{"compound": "AA-stacked graphite (C)", "system": "neutral H at an interstitial site, vs. pure elements, 72 atoms/cell", "method": "HSE06", "remark": "doubtful: it includes the strain energy of another functional's geometry", "formation energy [eV]": 2.92}
{"compound": "YCoBN", "space_group": "P4/nmm, No. 129", "system": "neutral Co-on-Y antisite defect, vs. pure elements, 32 atoms/cell", "method": "PBEsol", "remark": "doubtful: this method may have relaxed the cell to another structure than the given one", "formation energy [eV]": 6.03}
{"compound": "Ti3ZnO", "space_group": "Cmcm, No. 63", "system": "neutral vacancy on the Ti sublattice (site 2 of 2), vs. pure elements, 30 atoms/cell", "method": "LDA", "remark": "doubtful: it includes the strain energy of another functional's geometry", "formation energy [eV]": 2.69}
{"compound": "Ba3Al2Sn3", "space_group": "P21/m, No. 11", "system": "neutral vacancy on the Sn sublattice (3-fold site), vs. pure elements, 32 atoms/cell", "method": "PET-OMat-S (machine-learned potential)", "formation energy [eV]": 1.50}
{"compound": "Ba2InGa3Ge4", "space_group": "P-4m2, No. 115", "system": "neutral In-on-Ge antisite defect (site 3 of 3), vs. pure elements, 30 atoms/cell", "method": "HSE06", "remark": "doubtful: it includes the strain energy of another functional's geometry", "formation energy [eV]": -0.17}
{"compound": "KNaPdS2", "space_group": "Cmc21, No. 36", "system": "neutral K self-interstitial, vs. pure elements, 50 atoms/cell", "method": "PBEsol", "formation energy [eV]": 0.71}
{"compound": "ZrMoN2", "space_group": "P31m, No. 157", "system": "neutral vacancy on the Mo sublattice (6-fold site), vs. pure elements, 36 atoms/cell", "method": "PET-OMat-S (machine-learned potential)", "formation energy [eV]": 2.52}
{"compound": "W3MoSi2C6", "space_group": "P3m1, No. 156", "system": "neutral vacancy on the C sublattice (site 6 of 6), vs. pure elements, 48 atoms/cell", "method": "PET-OMat-S (machine-learned potential)", "formation energy [eV]": 0.44}
{"compound": "Ti7WCu8", "space_group": "Amm2", "system": "neutral Ti vacancy (site 5 of 5), 32-atom cell, from the pure elements", "method": "PBEsol", "formation energy [eV]": 2.73}
{"compound": "La2Cu4Zn3In", "space_group": "P-4m2", "system": "neutral Cu vacancy (site 3 of 3), 30-atom cell, from the pure elements", "method": "r²SCAN", "formation energy [eV]": 0.57}
{"compound": "Sr5Tl3", "space_group": "Fmmm", "system": "neutral Sr vacancy (site 1 of 3), 32-atom cell, Tl-rich", "method": "r²SCAN", "formation energy [eV]": 0.68}
{"compound": "Sn7Ge4Si", "space_group": "P3m1, No. 156", "system": "neutral vacancy on the Sn sublattice (site 7 of 7), vs. pure elements, 36 atoms/cell", "method": "r2SCAN+SOC", "remark": "doubtful: it includes the strain energy of another functional's geometry", "formation energy [eV]": 2.80}
{"compound": "CsH2N", "space_group": "P1, No. 1", "system": "neutral H self-interstitial, vs. pure elements, 52 atoms/cell", "method": "LDA", "remark": "doubtful: it includes the strain energy of another functional's geometry", "formation energy [eV]": -0.34}
{"compound": "TaMo3", "space_group": "P4/mmm", "system": "neutral Ta-on-Mo antisite (site 2 of 4), 32-atom cell, Mo-rich", "method": "r2SCAN+SOC", "formation energy [eV]": -0.09}
{"compound": "Ir4Ni5", "space_group": "I4/mmm, No. 139", "system": "neutral vacancy on the Ni sublattice (next to 8 Ir and 4 Ni), Ni-rich environment, 27 atoms per supercell", "method": "AM05", "remark": "doubtful: it includes the strain energy of another functional's geometry", "formation energy [eV]": 1.63}
{"compound": "Ta4VCrC4", "space_group": "R-3m, No. 166", "system": "neutral H at an interstitial site, vs. pure elements, 40 atoms/cell", "method": "r2SCAN+rVV10", "formation energy [eV]": -0.06}
{"compound": "SnSi13", "space_group": "Imm2, No. 44", "system": "neutral Sn self-interstitial, Si-rich environment, 28 atoms per supercell", "method": "HSE06", "remark": "doubtful: it includes the strain energy of another functional's geometry", "formation energy [eV]": 3.43}
{"compound": "CaPd2Sn", "space_group": "Pmmn, No. 59", "system": "neutral Pd-on-Sn antisite defect, vs. pure elements, 32 atoms/cell", "method": "optB88-vdW", "remark": "doubtful: it includes the strain energy of another functional's geometry", "formation energy [eV]": 0.88}
{"compound": "YbCu4Cd", "space_group": "F-43m", "system": "neutral Yb-on-Cd antisite, 24-atom cell, from the pure elements", "method": "LDA", "remark": "doubtful: it includes the strain energy of another functional's geometry", "formation energy [eV]": -0.60}
{"compound": "BaMgZn2Ga2", "space_group": "P-3m1, No. 164", "system": "neutral vacancy on the Ba sublattice, vs. pure elements, 24 atoms/cell", "method": "mBEEF", "remark": "doubtful: it includes the strain energy of another functional's geometry", "formation energy [eV]": 2.67}
{"compound": "ZrGe", "space_group": "Cmcm, No. 63", "system": "neutral C at an interstitial site, Zr-rich environment, 24 atoms per supercell", "method": "r²SCAN", "formation energy [eV]": 1.95}
{"compound": "ZrMoZn4", "space_group": "F-43m, No. 216", "system": "neutral vacancy on the Zn sublattice, vs. pure elements, 24 atoms/cell", "method": "vdW-DF-cx", "remark": "doubtful: it includes the strain energy of another functional's geometry", "formation energy [eV]": 1.99}
{"compound": "Hf3Zr7Ga3Sb3", "space_group": "P-62m, No. 189", "system": "neutral Ga-on-Hf antisite defect, vs. pure elements, 32 atoms/cell", "method": "SG4", "remark": "doubtful: it includes the strain energy of another functional's geometry", "formation energy [eV]": 1.58}
{"compound": "FeCo2PdNi4", "space_group": "P-4m2", "system": "neutral Ni-on-Fe antisite, 32-atom cell, from the pure elements", "method": "PBEsol", "formation energy [eV]": 0.25}
{"compound": "In2GeSTe2", "space_group": "P3m1", "system": "neutral Te-on-S antisite, 24-atom cell, from the pure elements", "method": "PET-OMat-S (machine-learned potential)", "formation energy [eV]": 0.27}
{"compound": "Mg4La3Sc", "space_group": "P4/mmm", "system": "neutral La vacancy (next to 6 La and 8 Mg), 32-atom cell, from the pure elements", "method": "AM05", "remark": "doubtful: it includes the strain energy of another functional's geometry", "formation energy [eV]": 1.83}
{"compound": "TiMn2S6", "system": "neutral vacancy on the S sublattice (next to 2 Mn and 1 Ti) in a sheet, vs. pure elements, 27 atoms/cell", "method": "MACE-MPA-0 (machine-learned potential)", "formation energy [eV]": 1.14}
{"compound": "Zr2FeSi2", "space_group": "C2/m, No. 12", "system": "neutral C at an interstitial site, vs. pure elements, 30 atoms/cell", "method": "r2SCAN+rVV10", "formation energy [eV]": 0.85}
{"compound": "Sr2AgGeSi2", "space_group": "Fmmm, No. 69", "system": "neutral Ge-on-Si antisite defect, vs. pure elements, 24 atoms/cell", "method": "rMS-RPBEl", "remark": "doubtful: it includes the strain energy of another functional's geometry", "formation energy [eV]": -0.18}
{"compound": "Ir6Zn5Ge", "space_group": "Cmmm, No. 65", "system": "neutral Ge-on-Zn antisite defect (site 3 of 3), vs. pure elements, 36 atoms/cell", "method": "HSE06", "remark": "doubtful: it includes the strain energy of another functional's geometry", "formation energy [eV]": -0.94}
{"compound": "Ag5Cu3", "space_group": "P-4m2", "system": "neutral Ag vacancy (site 2 of 4), 32-atom cell, Cu-rich", "method": "SevenNet-0 (machine-learned potential)", "formation energy [eV]": 0.75}
{"compound": "LaAgCuGe2", "space_group": "I-4m2, No. 119", "system": "neutral vacancy on the La sublattice, vs. pure elements, 25 atoms/cell", "method": "PET-MAD-S 1.6 (machine-learned potential)", "formation energy [eV]": 4.24}